{"formula": "ordered BeS₀.₅Te₀.₅", "sg": "I4̄2d, no. 122", "case": "+1.2% biaxial strain in the (001) plane", "xc": "GAM", "remark": "without LO-TO splitting", "highest zone-center phonon [cm-1]": 557}
{"formula": "Sc3Zn2Al", "sg": "P-3m1", "xc": "DFT-r2SCAN", "remark": "without LO-TO splitting", "highest zone-center phonon [cm-1]": 324}
{"formula": "ordered In₀.₁₂₅Ga₀.₈₇₅Se₀.₇₅S₀.₂₅", "sg": "P3m1, no. 156", "case": "+1% uniaxial strain along [11-20]", "xc": "MACE-MPA-0+D3(BJ) (machine-learned potential)", "remark": "without LO-TO splitting", "highest zone-center phonon [cm-1]": 306}
{"formula": "MgAl2Te4", "sg": "I-4", "xc": "DFT-r2SCAN", "remark": "without LO-TO splitting", "highest zone-center phonon [cm-1]": 329}
{"formula": "PbTl₂Cl₆", "sg": "P3̄m1, no. 164", "xc": "HISS+SOC", "remark": "without LO-TO splitting", "highest zone-center phonon [cm-1]": 298}
{"formula": "hexagonal ZrO", "sg": "P6̄2m, no. 189", "xc": "PET-OMat-S (machine-learned potential)", "remark": "without LO-TO splitting", "highest zone-center phonon [cm-1]": 533}
{"formula": "delta-Ni₂Al₃", "sg": "P3̄m1, no. 164", "case": "+0.75% shear strain between [0001] and [11-20]", "xc": "MACE-MPA-0 (machine-learned potential)", "remark": "without LO-TO splitting", "highest zone-center phonon [cm-1]": 361}
{"formula": "Hg₂AgBSe₄", "sg": "I4̄, no. 82", "xc": "optPBE-vdW", "remark": "without LO-TO splitting", "highest zone-center phonon [cm-1]": 500}
{"formula": "Co₄Si", "sg": "I4/m, no. 87", "case": "-1.5% uniaxial strain along [001]", "xc": "DFT-r2SCAN", "remark": "without LO-TO splitting", "highest zone-center phonon [cm-1]": 325}
{"formula": "Pd2AuIn", "sg": "P4/mmm", "xc": "DFT-r2SCAN", "remark": "without LO-TO splitting", "highest zone-center phonon [cm-1]": 178}
{"formula": "C₃S₂", "sg": "Cmce, no. 64", "xc": "HSE06+D3", "remark": "without LO-TO splitting", "highest zone-center phonon [cm-1]": 2233}
{"formula": "LaN₂", "sg": "C2/c, no. 15", "xc": "SevenNet-0 (machine-learned potential)", "remark": "without LO-TO splitting", "highest zone-center phonon [cm-1]": 1267}
{"formula": "Pb₅CdSe₆", "sg": "C2/m, no. 12", "xc": "DFT-PBEsol", "remark": "without LO-TO splitting", "highest zone-center phonon [cm-1]": 149}
{"formula": "Mg2HgZn2Te5", "sg": "R3m", "xc": "DFT-r2SCAN", "remark": "without LO-TO splitting", "highest zone-center phonon [cm-1]": 284}
{"formula": "AlB4N3P2", "sg": "R3m", "case": "-3% biaxial strain in the (0001) plane", "xc": "DFT-PBEsol", "remark": "without LO-TO splitting", "highest zone-center phonon [cm-1]": 1070}
{"formula": "CaSnAs2", "sg": "I-42d", "xc": "PET-OMat-S (machine-learned potential)", "remark": "without LO-TO splitting", "highest zone-center phonon [cm-1]": 223}